Formula, Symmetry, Case, Method, Remark, Result, lab value
Li2TiWF12, R-3m, +1.5% biaxial strain in the (0001) plane, PET-MAD-S 1.6+D3(BJ) (machine-learned potential), -, mean atomic volume 15.6 A^3/atom, -
InGaBP3, Cm, -, DFT (PBE), -, average first-shell bond length around the P site 2.287 Å, -
indium aluminum nitride (In2AlN3), Cmc2_1, "(100) biaxial strain, ε_∥ = -2.4%, ε_⊥ = 0", PW91, -, computed lowest direct band-gap energy E_dir 1.095 eV, -
Zr5CN4, I4/m, -, DFT (r2SCAN), doubtful, enthalpy of formation -1.84 eV/atom, -
lead titanium tin oxide (Pb2TiSnO6), Pmm2, -, GW (G0W0 from PBE), "doubtful: the step to a band edge, which was taken from another method's bands, may not hold here", computed band gap E_g 3.64 eV, -
rutile HfO2, P4_2/mnm, biaxially strained by +2% in the (001) plane, PBEsol+SOC, -, computed lowest direct band-gap energy E_dir 3.685 eV, unstrained HfO2 (phase not stated): smallest direct gap = 5.9 eV
TiFe intermetallic, Pm-3m, -, DFT (PBEsol), without LO-TO splitting, ω_max(Γ) 252 cm^-1, -
zirconium tantalum carbide (ZrTaC2), P4/mmm, biaxially strained by +0.8% in the (001) plane, DFT (PBE), -, lattice parameter along the a axis 3.271 Å; lattice parameter c 4.549 Å; density 10.11 g/cm^3; mean nearest-neighbor separation 2.275 Å; shortest bond length from Ta to its first coordination sphere 2.275 Å; longest Ta bond length in the first coordination shell 2.313 Å, -